Simulation summary

## C54-type TiSi2 (001)–CuZn (110) interface
r²SCAN+rVV10 results
work of separation: 2.82 J/m^2
work of adhesion (lesser of the work of separation and twice the metal surface energy): 2.82 J/m^2
contact angle: 42 degrees
equilibrium interfacial distance d_0: 2.11 Å

## interface between Zr0.2Ti0.8O2 and GaAs
dielectric-dependent PBE0 results
remark: a learned potential made the glass; this method failed its lab check
computed band gap of the dielectric: 4.780 eV

## interfacial Al occupying an Ge-or-Si site in the CoSi2(001)/Si0.5Ge0.5(001) contact, 1.62×10¹⁴ per cm²
r2SCAN meta-GGA results
remark: the contact is strongly strained; an idealized interface; this method failed its lab check
ΔE (substituting for Si in bulk CoSi2, relative to the main interface site): 0.39 eV

## interface between AlN and 3C-SiC
r²SCAN with hybrid band edges results
remark: a learned potential made the glass; this method failed its lab check
conduction-band offset ΔE_c (AlN relative to 3C-SiC): 1.843 eV
valence-band offset ΔE_v (barrier for holes): -0.426 eV
experiment: the interface of AlN with SiC: valence band offset 1.4 eV (in size, (0001) face); the interface of AlN with SiC (4H): conduction band offset 1.7 eV (AlN's edge is the higher)

## La2O2Te (101)/InSe (0001) [P-6m2] interface
r²SCAN+rVV10 with HSE06 band edges results
valence-band edge of La2O2Te above that of InSe: 1.31 eV
conduction-band edge of La2O2Te above that of InSe: 2.83 eV

## MgPSe3 (0001) grown on InSe (0001) [P-6m2]
r²SCAN+rVV10 results
work of separation: 0.22 J/m^2
shortest film–substrate distance: 3.62 Å
dipole potential step across the interface: -0.07 eV

## CoSi2 (111)–Mg (0001) interface
r²SCAN+rVV10 results
equilibrium interfacial distance d_0: 1.96 Å

## In0.125Al0.875As0.4375P0.5625/GaAs0.9375Sb0.0625 on GaAs(001)
HSE06 + SOC results
conduction-band edge of GaAs0.9375Sb0.0625 above that of In0.125Al0.875As0.4375P0.5625: -0.008 eV
valence-band edge of In0.125Al0.875As0.4375P0.5625 above that of GaAs0.9375Sb0.0625: -0.819 eV
computed band gap E_g of In0.125Al0.875As0.4375P0.5625: 1.961 eV
computed band gap E_g of GaAs0.9375Sb0.0625: 1.133 eV

## Ti3SiC2 (0001)/hexagonal CdS (10-10) interface
r²SCAN+rVV10 with HSE06 band edges results
remark: this method failed a lab check: a barrier's change between two metals on one substrate
φ_Bn: 0.55 eV
φ_Bp: 1.64 eV

## Ca3W deposited on SiO2
r2SCAN meta-GGA results
remark: a learned potential made the glass
WF_eff: 2.920 eV
metal work function after separation from the dielectric: 2.736 eV

## YF3 (010)–Ta (110) interface
r²SCAN+rVV10 with HSE06 band edges results
φ_Bn: 3.34 eV

## Fm-3m Al(110) on R3m InSe(0001)
r²SCAN+rVV10 results
remark: this method failed a lab check: work of separation
work of separation: 0.33 J/m^2